DFT results

| Compound | Space group | Functional | Remark | Energy of formation [eV per atom] | experiment |
|---|---|---|---|---|---|
| SnCo$_{3}$Ge$_{2}$ | P6/mmm | DFT-LDA | - | -0.35 | - |
| La$_{2}$AgIn$_{3}$ | Cm | r2SCAN meta-GGA | - | -0.61 | - |
| AlH3 | Immm | LAK | doubtful: it includes the strain energy of another functional's geometry | -0.06 | AlH3 (R-3c): formation enthalpy -11 kJ/mol (298 K, polymeric solid) |
| ZrNbCu2Si4 | P4mm | DFT (PBEsol) | - | -0.57 | - |
| CdTlAs$_{3}$O$_{6}$ | R3 | MACE-MPA-0 (machine-learned potential) | - | -1.23 | - |
| InAl$_{3}$AsSb$_{3}$ | R3m | r2SCAN meta-GGA | - | -0.30 | - |
| Ba$_{3}$SiS$_{4}$O | R3m | r2SCAN meta-GGA | - | -2.19 | - |
| Ag$_{2}$Cu$_{2}$TiS$_{4}$ | I-42m | PET-MAD-S 1.6 (machine-learned potential) | - | -0.70 | - |
| Cu2AlSi2 | P-3m1 | optB86b-vdW | - | 0.12 | - |
| Ca$_{3}$In$_{2}$Al | P4/mmm | HSE06 hybrid DFT | doubtful: it includes the strain energy of another functional's geometry | -0.38 | - |
| CaAu4P2 | R-3m | DFT-LDA | doubtful: it includes the strain energy of another functional's geometry | -0.27 | - |
| ScRh$_{2}$NiB | P4/mmm | MS2 | doubtful: it includes the strain energy of another functional's geometry | -0.64 | - |